Simulation summary

Within PBEsol, Os3As2 (P-3m1) is found to have a lowest optical phonon at the zone centre (negative if imaginary) of 91.52 cm⁻¹.

Within SevenNet-l3i5 (machine-learned potential), Ta6VCr2Co3 (Immm) is found to have a lowest optical phonon at the zone centre (negative if imaginary) of 52.97 cm⁻¹.

Within r2SCAN, Cs2LiAlCl6 (Fm-3m) (at p = 1 GPa) is found to have a lowest optical phonon at the zone centre (negative if imaginary) of 65.17 cm⁻¹, a mean electronic relative permittivity of 2.930, a long-wavelength refractive index (mean over directions) of 1.712 and a birefringence (extraordinary less ordinary index) of 0.000.

Within r²SCAN+D3(BJ), ScSBr (C2/m) is found to have a lowest optical phonon at the zone centre (negative if imaginary) of 37.92 cm⁻¹.

Within GAM, Al2SnTe (I-42d) is found to have a lowest optical phonon at the zone centre (negative if imaginary) of 64.93 cm⁻¹.

Within r2SCAN, SrNi (P63/mmc) is found to have a lowest optical phonon at the zone centre (negative if imaginary) of 55.83 cm⁻¹.

Tl2ZrF6 (P-3m1) was studied in r2SCAN, where its lowest optical phonon at the zone centre (negative if imaginary) equals 33.26 cm⁻¹, its mean electronic relative permittivity equals 2.912, its long-wavelength refractive index (mean over directions) equals 1.706 and its birefringence (extraordinary less ordinary index) equals -0.036.

SnCd3Te4 (I-42m) was studied in PBEsol, where its lowest optical phonon at the zone centre (negative if imaginary) equals 25.22 cm⁻¹, its mean electronic relative permittivity equals 9.755 and its long-wavelength refractive index (mean over directions) equals 3.123.